First-principles data

## B4 Os1 Pu1 [Cmmm], point defect Cu(Os), site fraction 1/4
r2SCAN results
remark: not the ground state
DOS near E_F (about ±0.4 eV): 0.402 states/eV per atom
spin polarisation near the Fermi level: 62.61 %
total spin magnetic moment of the cell: 18.53 Bohr magnetons
largest single-site spin moment (m_max): 4.311 Bohr magnetons

## Ca5Au2 [C2/c], (001) surface, 7.6 Å film
r2SCAN+D3(BJ)-ATM results
vacuum work function: 2.81 eV

## Ga1 In3 P3 Sb1 [Amm2], point defect Ga(i)^0, 32 atoms per supercell, pure elements as reference
r2SCAN results
formation energy E_f: 2.66 eV

## Ta5 Ti1 W6 [Immm]
HSE06 results
computed band-gap energy: 0.00 eV